## Nb1 O8 Ti1 W2(010) (No. 35), 10.3 Å thick film
HSE06 results
remark: doubtful: it includes the strain energy of another functional's geometry
γ_surf: 1.31 J m-2

## Ta4SnC2P (P-6m2), (11-20) surface, 8.1 Å film
PBEsol results
γ_surf: 2.61 J m-2

## Ba1 Cu1 O6 Te1(11-20) (No. 149), 10.3 Å thick film
SevenNet-0 (machine-learned potential) results
γ_surf: 0.71 J m-2

## Al1 Ga1 P2(001) (No. 11), 19.3 Å thick film
r2SCAN+D4 results
γ_surf: 0.60 J m-2